{"formula": "clean (0001) surface of ruthenium", "case": "C atom (bonded to 2 H, C and S) of intact adsorbed EtSH, surface coverage 0.99 nm⁻²", "xc": "PBEsol ΔSCF on r²SCAN+rVV10 geometries", "remark": "its lab check passed, but had no case like this; at best metastable, as a reacted form is lower", "C 1s BE (vs. E_F, one-point calibration to experiment) [eV]": 284.98}
{"formula": "α-cristobalite SiO₂(101) surface with 4.9 single silanol groups per nm²", "case": "C atom (in C6H19AlN3; bonded to 3 H and N; C-N 1.48 Å; one of 2 alike) of reacted Al(NMe2)3 (turned into C6H19AlN3 (with H from the slab, on O)), surface coverage 0.61 nm⁻²", "xc": "PBEsol ΔSCF on r²SCAN+rVV10 geometries", "remark": "its lab check passed, but had no case like this; other products may be lower", "carbon 1s ionisation energy referred to the adsorbate-free surface's vacuum level after calibration against a single measured line [eV]": 291.75}
{"formula": "Ir(111) surface with a 1/4 ML (2×2) oxygen overlayer in fcc hollow sites", "case": "C atom (in C2H5Ga; bonded to 2 H, C and Ga) of reacted GaEt3 (split into C2H5Ga (on Ir and O), C2H5 (on O) and C2H5 (on Ir)), surface coverage 0.98 nm⁻²", "xc": "r²SCAN ΔSCF on r²SCAN+rVV10 geometries", "remark": "its lab check passed, but had no case like this; other products may be lower", "C 1s BE (vs. E_F, one-point calibration to experiment) [eV]": 283.47}
{"formula": "clean (110) surface of molybdenum", "case": "C atom (bonded to 4 C) of intact adsorbed tBuCOOH, surface coverage 0.89 nm⁻²", "xc": "PBEsol ΔSCF on r²SCAN+rVV10 geometries", "remark": "its lab check passed, but had no case like this", "C 1s BE (vs. E_F, one-point calibration to experiment) [eV]": 285.50}
{"formula": "amorphous HfO₂ with a surface OH density of 6.7 nm⁻²", "case": "C atom (bonded to H and 2 C; one of 5 alike) of intact adsorbed benzaldehyde, surface coverage 0.84 nm⁻²", "xc": "r²SCAN ΔSCF on r²SCAN+rVV10 geometries", "remark": "its lab check passed, but had no case like this; one small patch, and a learned potential made the glass; less sure, as electrons probably drifted into a level that the hole pulls down", "carbon 1s ionisation energy referred to the adsorbate-free surface's vacuum level after calibration against a single measured line [eV]": 290.00}
{"formula": "unpassivated silicon (100) in the p(2×2) tilted-dimer structure", "case": "C atom (bonded to H, N and C; one of 2 alike) of intact adsorbed pyridine, surface coverage 0.85 nm⁻²", "xc": "r²SCAN ΔSCF on r²SCAN+rVV10 geometries", "remark": "less sure, as electrons probably drifted into a level that the hole pulls down", "carbon 1s ionisation energy referred to the adsorbate-free surface's vacuum level after calibration against a single measured line [eV]": 290.89}
{"formula": "non-crystalline Si₃N₄ functionalized with NH₂ at 4.3 groups/nm² and NH at 4.3 groups/nm²", "case": "C atom (bonded to H, 2 C and Mg; one of 6 alike) of intact adsorbed MgCp2, surface coverage 0.86 nm⁻²", "xc": "r²SCAN ΔSCF on r²SCAN+rVV10 geometries", "remark": "its lab check passed, but had no case like this; one small patch, and a learned potential made the glass; the surface is metastable, as it has a lower form; partly dissociated, with a bond stretched by over 18%", "carbon 1s ionisation energy referred to the adsorbate-free surface's vacuum level after calibration against a single measured line [eV]": 287.62}
{"formula": "clean Si-Co-Si trilayer-terminated CoSi₂(111)", "case": "C atom (bonded to 3 H and N; one of 8 alike) of intact adsorbed Ti(NMe2)4, surface coverage 0.91 nm⁻²", "xc": "PBEsol ΔSCF on r²SCAN+rVV10 geometries", "remark": "its lab check passed, but had no case like this", "C 1s BE (vs. E_F, one-point calibration to experiment) [eV]": 285.38}
{"formula": "clean (110) surface of tungsten", "case": "C atom (in CH3; bonded to 3 H, and to 3 W of the surface) of the adsorbed product of the step SiMe3* → SiMe2* + Me* (earlier: SiMe3(NMe2) dissociates at its bond to NMe2), surface coverage 0.88 nm⁻²", "xc": "RPBE ΔSCF on r²SCAN+rVV10 geometries", "remark": "its lab check passed, but had no case like this; the product may have lower forms", "C 1s BE (vs. E_F, one-point calibration to experiment) [eV]": 284.58}